DFT results

With HISS, we obtain for near-interface Ge dangling bond (back bonds: 2 Ge, 1 O) in GeO2 on Ge(001) (0.9 Å into the Ge from interface 1, total charge 0, reaction: Ge• + HF → Ge-F + H) (remark: one path at one site in one model; not checked against measurements) a relative energy of the initial state (zero: separated neutral dangling bond and HF gas molecule) of -0.03 eV and a ΔE_rxn (separated reactants → separated products) of 1.30 eV.